First-principles data

| compound | space group | case | functional | remark | result |
|---|---|---|---|---|---|
| orthorhombic CoFeNi4 (110) | Pmm2 | 6.0 Å thick film | SOGGA | - | density of states within about 0.2 eV of the Fermi energy 1.270 states/eV per atom; highest spin moment of any atom 2.881 μB |
| CaNi2Ga2 | P4/nmm | (100) surface, 4.1 Å film | HISS | doubtful | density of states within about 0.2 eV of the Fermi energy 0.285 states/eV per atom |